{"formula": "CdMg3Te4", "sg": "P-43m", "case": "Sc on the Mg site, chemically ordered alloy", "xc": "DFT-HSE06", "shortest Sc–Te bond length, q = +1 [Å]": 2.80, "scandium displacement from the lattice site in the +1 charge state [Å]": 0.01}